[PET-OMat-S (machine-learned potential)] Zr2Pd4ZnAl (P-3m1, no. 164): average volume per atom = 17.3 Å³/atom
[HSE06] KNa2GaH6 (Fm-3m, no. 225): average volume per atom = 14.5 Å³/atom
[r²SCAN] GaScAlN2P (Cm, no. 8): average volume per atom = 15.1 Å³/atom
[PBEsol] AuInBi (C2/m, no. 12): average volume per atom = 25.7 Å³/atom
[rev-vdW-DF2] TaMoS2Se2 (P2/m, no. 10): average volume per atom = 19.9 Å³/atom
[PBEsol] Ti3B3N (Cmcm, no. 63): average volume per atom = 9.2 Å³/atom
[r²SCAN] Sr8Te5Se (C2/m, no. 12): average volume per atom = 40.3 Å³/atom
[PBEsol] Rh4Ni (R-3m): average volume per atom = 13.0 Å³/atom
[PBEsol] LaRh2Si2 (Fmmm, no. 69): average volume per atom = 17.1 Å³/atom
[r²SCAN+SOC] BaAgZn2 (R-3m, no. 166): average volume per atom = 25.6 Å³/atom
[r²SCAN] Cr12Ir3Rh (Fm-3): average volume per atom = 12.2 Å³/atom
[PBEsol] CoCuSn3 (P63mc): average volume per atom = 19.0 Å³/atom
[PBEsol] Pu2BiSb (P4/mmm): average volume per atom = 30.2 Å³/atom
[PBEsol] MgHg2ZnSe4 (I-42m, no. 121): average volume per atom = 26.5 Å³/atom
[PBEsol] Mg2VO4 (Fd-3m): average volume per atom = 10.3 Å³/atom
[HSE06] In6AlGa3P10 (C2, no. 5): average volume per atom = 23.4 Å³/atom